DFT results

Within DFT (PBEsol), Mg₃ZnO₄ (Pmmm, orthorhombic) (+1% biaxial strain in the (100) plane) is found to have a static εr of 13.5.
Fe₂Co₃Ni₂ (R3m, rhombohedral) was studied in PBEsol+DMFT, where its maximum dynamically screened moment of a d shell in the paramagnetic state equals 1.817 μB and its maximum equal-time d-shell moment equals 2.392 μB.
Within PBEsol+SOC, Fe₅Ga₂Al (I4/mmm, tetragonal) (spins ferromagnetic) is found to have a net magnetization of 0.92 μ_B/atom.
Y₈Ni (P6̄2m, hexagonal) was studied in MGGAC, where its density of states within about 0.2 eV of the Fermi energy equals 1.233 states/eV per atom.
Within DFT (r2SCAN), C₂I₄O₂Pt₂ (C2/c, monoclinic) (-0.75% biaxial strain in the (001) plane) (remark: doubtful) is found to have an average electron effective mass of 1.92 m_0.
Ru₈Ge (I4/mmm, tetragonal) was studied in OFR2 (remark: doubtful: it includes the strain energy of another functional's geometry), where its formation enthalpy equals 0.07 eV/atom.
Mn₅FePt₂Ni₈ (P1̄, triclinic) (-2% biaxial strain in the (001) plane) was studied in DFT (r2SCAN) (remark: doubtful: this method may have relaxed the cell to another structure than the given one), where its volume per atom equals 12.1 A^3/atom.
La₆In₂N (Fm3̄m, cubic) was studied in v2-sregTM, where its computed electronic band gap equals 0.00 eV.
Ba₂Zn₇Cd (P4̄m2, tetragonal) was studied in WC, where its density of states within about 0.2 eV of the Fermi energy equals 0.707 states/eV per atom.
Within PET-OMat-S (machine-learned potential), Cu₃PtZn (C2/c, monoclinic) (remark: without LO-TO splitting) is found to have a top zone-centre optical mode of 230 cm-1.
phenanthrene (C₁₄H₁₀) was studied in HSE06+D3(BJ), where its computed minimum vertical band gap equals 3.665 eV.
La₃AsS (P2₁/m, monoclinic) was studied in r2SCAN+SOC (remark: doubtful: it includes the strain energy of another functional's geometry), where its formation enthalpy equals -1.63 eV/atom.
Within DFT (r2SCAN), In₃Au₂Sb₃P₂ (C2/m, monoclinic) (remark: doubtful: it includes the strain energy of another functional's geometry) is found to have a formation enthalpy of 0.01 eV/atom.
TiFe₂In (P4/mmm, tetragonal) (spins parallel) was studied in hybrid DFT (HSE06), where its density of states within about 0.4 eV of the Fermi energy equals 0.373 states/eV per atom, its DOS spin polarization near EF equals -28.87 % and its max. atomic spin moment ms equals 2.791 μB.
Within r2SCAN+rVV10, CsCrO₂ (Fd3̄m, cubic) is found to have a formation enthalpy of -1.90 eV/atom.
Within DFT (PBEsol), CaCoF₆ (R3̄m, rhombohedral) is found to have a density of states within about 0.2 eV of the Fermi energy of 0.714 states/eV per atom, a DOS spin polarization near EF of -99.97 % and a max. atomic spin moment ms of 0.729 μB.